Calculated properties

Crystal	Symmetry	Theory	Volume [Å³/atom]
tetragonal Hg2CdZnS4 (mercury cadmium zinc sulfide)	I-42m	HSE06	24
orthorhombic Ca7AgPt24O48 (calcium silver platinum oxide)	Cmmm	r²SCAN	12
hexagonal Mg-Hf compound Mg5Hf3	P-6m2	r²SCAN	22
CuAu-I ordered In0.5Ga0.5As	P-4m2	r²SCAN	26